- Si→C substitution at the WSi2(110)/Si(111) junction interface, 1.95×10¹⁴ cm⁻²: r2SCAN (remark: the contact is strongly strained; a lone dopant may differ; an idealized interface; this method failed its lab check) relative energy E_rel on an interior Si lattice site (main interface site taken as zero) 1.23 eV, E(Si site, 6th atomic layer of Si) − E(main interface site) 1.16 eV, site energy when replacing a host atom in the third silicon atomic layer, with the main interface site taken as zero 1.05 eV, site energy when replacing a host atom in the second silicon atomic layer, with the main interface site taken as zero 0.00 eV, energy with respect to the main interfacial site when replacing Si in the first atomic layer of silicon 0.59 eV, energy change on moving the impurity from the main interface site to the Si site in the first atomic layer of WSi2 0.16 eV
- Ge/Si(001) heterostructure with an interfacial Ge or Si atom replaced by Al, 1.69×10¹⁴ cm⁻²: r2SCAN relative energy E_rel on an interior Si lattice site (main interface site taken as zero) 0.65 eV, E(Si site, 6th atomic layer of Si) − E(main interface site) 0.62 eV, site energy when replacing a host atom in the third silicon atomic layer, with the main interface site taken as zero 0.52 eV, site energy when replacing a host atom in the second silicon atomic layer, with the main interface site taken as zero 0.48 eV, energy with respect to the main interfacial site when replacing Si in the first atomic layer of silicon 0.25 eV, energy with respect to the main interfacial site when replacing Ge in the first atomic layer of germanium 0.21 eV